{"compound": "Sc₈As₃Te₄S", "space_group": "R-3m", "system": "neutral As_Sc (next to 2 As, 1 S and 3 Te), 32-atom cell, μi = μi(pure element)", "method": "PBEsol", "defect formation energy [eV]": 3.39}
{"compound": "NbPtB", "space_group": "Cmcm", "system": "neutral O interstitial, 30-atom cell, from the pure elements", "method": "PBEsol", "defect formation energy [eV]": 0.75}
{"compound": "Ta-W-Mo compound Ta₂WMo₂", "space_group": "Fmm2", "system": "neutral V_Ta (next to 4 Mo and 4 Ta), 35-atom cell, μi = μi(pure element)", "method": "r2SCAN+SOC", "remark": "doubtful: it includes the strain energy of another functional's geometry", "defect formation energy [eV]": 3.92}
{"compound": "MgPd₇As₂Te₂", "space_group": "I4/mmm", "system": "neutral As_Pd (12-fold site), 24-atom cell, μi = μi(pure element)", "method": "r2SCAN", "defect formation energy [eV]": 0.42}
{"compound": "gadolinium indium oxide (Gd₃InO₆)", "space_group": "Cmc2₁", "system": "neutral V_Gd (site 1 of 2), 40-atom cell, μi = μi(pure element)", "method": "PBEsol", "defect formation energy [eV]": 13.33}
{"compound": "zirconium tungsten molybdenum sulfide (ZrWMoS₆)", "system": "neutral V_S (next to 1 Mo and 2 Zr) in a sheet, 27-atom cell, μi = μi(pure element)", "method": "r2SCAN", "defect formation energy [eV]": 2.56}
{"compound": "indium gallium aluminum antimonide (InGa₃Al₂Sb₆)", "space_group": "C2", "system": "neutral Ga_Al (site 2 of 2), 36-atom cell, μi = μi(pure element)", "method": "LDA", "remark": "doubtful: it includes the strain energy of another functional's geometry", "defect formation energy [eV]": 0.12}
{"compound": "Ge₄Si₃", "space_group": "I-4m2", "system": "neutral Hᵢ, 28-atom supercell, Si-rich conditions", "method": "HSE06", "remark": "doubtful: it includes the strain energy of another functional's geometry", "defect formation energy [eV]": 1.82}